First-principles data

formula; space group; functional; result
Sc5Bi2Sb2; Cmce; r2SCAN meta-GGA; "Bader volume averaged over Sc sites 13.3 Å³; Bader volume averaged over Bi sites 42.4 Å³; Bader volume averaged over Sb sites 36.2 Å³"
K2NbBrCl6; P1; r²SCAN+rVV10; cell volume per atom 33.5 Å3/atom